Calculated properties

non-crystalline InGaZnO4, mean spectrum of 8 random O atoms, defect-free, melt-quenched sample 4, broadened by 1 eV, energy scale aligned to the experimental peak of ZnO
functional: r2SCAN with half a core hole
remark: not checked against measurements; a learned potential made the glass
O K-edge XAS peak cross-section (1st of 2 peaks): 0.93 Mb
O K-edge XAS peak cross-section (peak 2 of 2): 0.99 Mb